Formula, Symmetry, Case, Functional, Remark, Result
Nb2N3, Pnma, (101) surface, r2SCAN, -, surface energy 1.71 J m-2
Li₇Ag₅Sc₄Sn₄O₂₀, No. 12, (1 1 1) surface plane, r2SCAN+rVV10, -, surface energy 1.28 J m-2
Y₂AlRh₂F₁₅, No. 167, -, r2SCAN, -, average volume per atom 13.5 Å³ per atom
Mg2Sn3O8, P63mc, (10-13) surface, r2SCAN, may be polar, surface energy 1.25 J m-2
Mn₄Pd₉In₃, No. 139, -, r2SCAN, -, ΔHf -0.53 eV/atom
TbCu₂Al, No. 225, face: (1 0 0), "a learned potential, on slabs that it relaxed and DFT didn't", -, "Wulff-averaged surface energy from slabs optimized by a machine learning interatomic potential without DFT relaxation 1.56 J m-2; relative area of the predominant {hkl} family on the equilibrium crystal shape (ECS), from MLIP-optimized slabs without DFT reoptimization 44 %; equilibrium crystal shape (ECS) flatness (slabs relaxed by ML potential, not DFT) 1; Wulff shape elongation (MLIP-relaxed slabs, no DFT relaxation) 1; sphericity Ψ of the Wulff construction from slabs optimized with a machine-learned interatomic potential and not with DFT 0.97; proportion of the equilibrium habit covered by {100} faces, based on MLP-relaxed slabs without DFT re-relaxation 13 %"
Lu₂Zr₅O₁₃, No. 119, -, r2SCAN+rVV10, -, average volume per atom 11.9 Å³ per atom
ordered CdTe₀.₅S₀.₅, No. 156, -, r2SCANh, -, computed band gap Eg 0.99 eV
SrAg₂GeSe₄, No. 23, -, r2SCAN+rVV10, -, modulus of rigidity (G) 16 GPa; Young's modulus 43 GPa
Mn₇Si₂B₆, No. 59, (0 0 1) surface plane, r2SCAN, -, workfunction 4.22 eV
KZnZrF7, Cmcm, -, HSE06, -, computed direct band gap 8.28 eV
VAsO4, P-1, -, r2SCAN, -, calculated density 3.08 g/cc; cohesive energy per atom 5.11 eV/atom